Simulation summary

We ran HSE06 (relaxed in HSE06) + transition-state theory with r²SCAN prefactors on H interstitial in amorphous InGaZnO4 (cooling rate 270 K/ps) (168-atom sample no. 4) (remark: a learned potential made the glass; the activation energy is too high, to judge by measurements) and found that its common logarithm of the pre-exponential diffusion constant D₀ in cm² s⁻¹, charge state +1, 100 to 400 °C is -1.7. We ran HSE06 (relaxed in HSE06) + transition-state theory with r²SCAN prefactors on H interstitial in amorphous In-Ga-Zn-O (In:Ga:Zn = 2:1:2) (mean over sites) (remark: a learned potential made the glass; not checked against measurements; in r2SCAN it would probably ionise first at some sites) and found that its log10 of the jump rate in Hz at 100 °C, lowest-barrier H hop between metal neighbours, charge state -1 is 2.3 and its log10 of the jump rate in Hz at 250 °C, lowest-barrier H hop between metal neighbours, charge state -1 is 5.4. When an O atom (bonded to 1 In, 2 Ga and 1 Zn at 1.89 to 2.44 Å) in amorphous In-Ga-Zn oxide (In:Ga:Zn = 4:1:1) (defect-free, quenched sample 6) is calculated with HSE06 on r²SCAN geometries (remark: such values missed their lab check; a learned potential made the glass), the ¹⁷O quadrupole coupling constant (C_Q) is 1.85 MHz. We ran r2SCAN on an O atom (bonded to 1 Ga and 2 Zn; 3.85 Å from the defect) at an O vacancy holding two H (charge +2; as one H on metal and a hydroxyl; the missing O was bonded to 3 Ga; nearest metals Ga at 1.6 Å, Ga at 2.6 Å, Ga at 3.0 Å, Ga at 3.3 Å and Ga at 3.3 Å) in amorphous GaZnO_x (Ga/Zn = 5/1) (remark: such values missed their lab check; a learned potential made the glass) and found that its ¹⁷O quadrupole coupling constant (C_Q) is 5.24 MHz and its quadrupolar asymmetry is 0.66. We ran HSE06 on r²SCAN geometries on an O atom (bonded to 2 In and 2 Ga at 1.94 to 2.29 Å) in amorphous In-Ga-Zn oxide (In:Ga:Zn = 3:2:1) (defect-free, quenched sample 5) (remark: such values missed their lab check; a learned potential made the glass) and found that its ¹⁷O quadrupole coupling constant (C_Q) is -2.26 MHz. We ran r²SCAN+rVV10 on the band of the symmetric C-H stretch of CH3 bonded to Si (3 modes per cell) at the reacting site before the step O-SiMe3* + ZnEt2 → O-ZnEt* + SiMe3Et (earlier: SiMe3(NMe2) binds at O-H and loses NMe2 as HNMe2) on hydroxylated (0001) surface of α-Al2O3 at a bridging OH coverage of 15.3 nm⁻² (1.4 nm² cell) (remark: such values missed their lab check in r2SCAN+rVV10) and found that its lowest harmonic frequency in the band is 2993 cm⁻¹ and its harmonic frequency ω of the band's highest-frequency mode is 3003 cm⁻¹. We ran HSE06 on a copper-on-yttrium substitution (CuY) in cubic Y2O3 (on the Y site with 6 O neighbours at a mean 2.28 Å, net spin 1 μB at charge +1 and 2 μB at charge 0, in a metastable form at charge 0) (remark: such barriers missed their lab check, and real ones can be far lower) and found that its Eb (Marcus), electron capture, q = +1 is 2.41 eV. We ran LAK on r²SCAN geometries on an O atom (bonded to 3 In; to 4 In without the defect; 3.26 Å from the defect) at interstitial H (charge +1; as a hydroxyl; nearest metals In at 2.5 Å, Ga at 2.5 Å, Zn at 2.9 Å, In at 2.9 Å and In at 3.1 Å) in amorphous In-Ga-Zn-O (In:Ga:Zn = 5:1:3) (remark: such values missed their lab check; a learned potential made the glass; includes a lasting rearrangement of the glass) and found that its ¹⁷O quadrupole coupling constant (C_Q) is 3.95 MHz.